First-principles data

Calculations on neutral antisite aluminum on the yttrium sublattice in Al3IrPd2Y3 (space group #157) (supercell of 27 atoms) with HSE12s yield a density of states within about 0.4 eV of the Fermi level of 0.532 states/eV per atom.